Calculated properties

r2SCAN+rVV10//rev-vdW-DF2 run on SiH2I adsorbed on the CH3-precovered Si-terminated TaSi2(10-12) surface (7.9 CH3/nm²), A = 1.53 nm² (remark: the same calculation in rev-vdW-DF2 missed its lab check on clean surfaces; the surface itself rearranges; the layer rearranges into a higher form than its reference, and a lower one may exist; an adsorbed state may be short-lived; the layer has a lower arrangement that the search missed) finished: ΔEf (vs. SiH4(g), HI(g), H2(g)) = -1.28 eV, adsorption energy relative to that on the clean surface (positive = destabilized) = 0.59 eV
optB88-vdW//rev-vdW-DF2 run on MeCp adsorbed on Hf/N-terminated HfN(100) (remark: the same calculation in rev-vdW-DF2 missed its lab check) finished: formation energy ΔEf with respect to gaseous CH4 and H2 = 4.37 eV
optB88-vdW//rev-vdW-DF2 run on AlH(N(CH3)3)* on mixed Al/Ru-terminated RuAl(110) (remark: the same calculation in rev-vdW-DF2 missed its lab check) finished: reaction energy to form it from solid aluminum and gaseous CH4, NH3 and H2 = -0.24 eV
HISS run on vacant Ga site near the interface of pseudomorphic Al0.5Ga0.5N on GaN(0001), 4.2 Å into the GaN from interface 2, the N face, (000-1), of GaN against Al0.5Ga0.5N, at a site bonded to 4 N, Fermi level at the VBM of GaN, against α-Ga (remark: one site in one model; the defect moves or rebonds away from this site; a hybrid's energy for a metal is a doubtful reference; not checked against measurements) finished: ΔHf (q = +4) = 4.46 eV, ΔHf (q = +3) = 4.99 eV, ΔHf (q = +2) = 6.40 eV